DFT results

r2SCAN+rVV10 run on clean (110) surface of tungsten, tetrakis(ethylmethylamido)hafnium adsorbed on a full inhibitor layer of aniline (bound by aniline → C6H6N* + ½ H2; 2.0 per nm²), 1.48 nm² supercell finished: nearest-neighbour distance from the molecule's H to surface W = 2.39 Å, Δz of the precursor's Hf from the undisturbed layer's top heavy atom, positive above it = 3.4 Å, net Bader charge on the adsorbed molecule = -0.03 e